L12 CrPt3 (+2.25% biaxial strain in the (110) plane, other dimensions held) was studied in r²SCAN (remark: doubtful), where its strain energy equals 23.36 meV atom⁻¹.
ordered Ba0.2Ca0.8Te (C2/m, no. 12) (-4.5% biaxial strain in the (001) plane, other dimensions held) was studied in r²SCAN, where its strain energy equals 46.54 meV atom⁻¹ and its direction-averaged in-plane stress σip (positive for tension) equals -5.348 GPa.
Within SevenNet-0 (machine-learned potential), open-framework Si (Si24) (-1% biaxial strain in the (010) plane) is found to have a strain energy of 1.563 meV atom⁻¹ and a direction-averaged in-plane stress σip (positive for tension) of -1.129 GPa.
Within SevenNet-0 (machine-learned potential), Hf3Ge3N8 (R-3m, no. 166) (-3% biaxial strain in the (11-20) plane) is found to have a strain energy of 23.37 meV atom⁻¹ and a direction-averaged in-plane stress σip (positive for tension) of -10.39 GPa.